Calculated properties

According to r²SCAN ΔSCF, Ge on Si's site in Si2N2O (Cmc21) (charge 0, atom: N with 2 Si at 1.72 Å and 1 Ge at 1.81 Å, 1.8 Å from the defect) (remark: such values missed their lab check) has a N 1s binding energy shift with respect to the pristine bulk of 0.06 eV, a N 1s initial-state CLS vs. defect-free bulk of 0.25 eV and a final-state relaxation contribution to the N 1s BE shift from the perfect-lattice value of -0.19 eV.

According to PBEsol ΔSCF on r²SCAN+rVV10 geometries, an N atom (in C11H24N3Zr; bonded to H, 2 C and Zr; donating an H bond to O) of reacted ZrCp(NMe2)3 (turned into C11H24N3Zr (with H from the slab, on O)) on α-cristobalite SiO2(101) with 4.9 single silanols per nm² (coverage 0.61 per nm²) (remark: not checked against measurements; other products may be lower) has a nitrogen 1s binding energy minus that of nitrogen bonded to 2 carbon atoms and one zirconium atom in gaseous ZrCp(NMe2)3 of 2.60 eV.

According to RPBE ΔSCF on r²SCAN+rVV10 geometries, an N atom (bonded to 2 H and N, and to Ru of the surface; one of 2 alike) of intact adsorbed N2H4 on bare RuAl(110) (coverage 1.00 per nm²) (remark: not checked against measurements) has a N 1s binding energy shift with respect to N bound to 2 H and another N in gaseous N$_2$H$_4$ (adsorbate-free surface's work function added) of -0.22 eV.

At the PBEsol ΔSCF on r²SCAN+rVV10 geometries level, an N atom (bonded to 2 H and C, and to Al of the surface) of intact adsorbed BuNH2 on amorphous Al2O3 with 7.2 OH per nm² (coverage 0.90 per nm²) (remark: not checked against measurements; one small patch, and a learned potential made the glass; the surface is metastable, as it has a lower form) shows a core-level N 1s binding-energy shift (relative to N bonded to 2 H and C in gaseous BuNH2) of 1.18 eV.

At the PBEsol ΔSCF on r²SCAN+rVV10 geometries level, an N atom (bonded to 2 C and Si, and to Hf of the surface; one of 2 alike) of intact adsorbed SiMe2(NMe2)2 on bare (-111) surface of monoclinic HfO$_2$ (adsorbed at a surface density of 0.76 × 10¹⁴ per cm²) (remark: not checked against measurements; at best metastable, as a reacted form is lower) shows a ΔBE(N 1s) relative to N bonded to 2 C and 1 Si in Me2Si(NMe2)2(g) of 0.83 eV.

At the PBEsol ΔSCF on r²SCAN+rVV10 geometries level, an N atom (bonded to 2 C and Si, and to Zn of the surface) of intact adsorbed SiMe2(NMe2)2 on amorphous InGaZnO4 with 6.9 OH per nm² (coverage 0.86 per nm²) (remark: not checked against measurements; one small patch, and a learned potential made the glass; the surface is metastable, as it has a lower form; a bond of the surface opens) shows a ΔBE(N 1s) relative to N bonded to 2 C and 1 Si in Me2Si(NMe2)2(g) of 0.30 eV.

At the r²SCAN ΔSCF on r²SCAN+rVV10 geometries level, an N atom (in C7H13N2Zr; bonded to 2 H and Zr; donating an H bond to N) of the adsorbed product of the step N-Zr(C5H5)(NMe2)2* + NH3 → N-Zr(C5H5)(NH2)(NMe2)* + HNMe2 (earlier: ZrCp(NMe2)3 binds at N-H and loses NMe2 as HNMe2) on Si$_3$N$_4$(0001) (β phase, NH$_2$: 6.0 nm⁻², NH: 6.0 nm⁻²) (adsorbed at a surface density of 0.67 × 10¹⁴ per cm²) (remark: not checked against measurements; the product may have lower forms) shows a N 1s core-level shift with respect to N bound to 3 H atoms in gaseous NH$_3$ of -4.22 eV, an initial-state component of the N 1s binding energy shift with respect to N coordinated by 3 H atoms in gaseous NH$_3$ of -1.23 eV and a final-state contribution to the N 1s core-level shift relative to N bonded to 3 H in gas-phase NH$_3$ of -2.99 eV.

According to HSE06 ΔSCF on r²SCAN geometries, N on O's site next to interstitial Ga in beta-Ga2O3 (C2/m) (charge 0, on the O site with 3 Ga at 1.84 to 1.94 Å, atom: N with 4 Ga at 1.88 to 1.98 Å, part of the defect) (remark: such values missed their lab check) has a N 1s core-level shift with respect to N_O in the -1 charge state of 1.19 eV.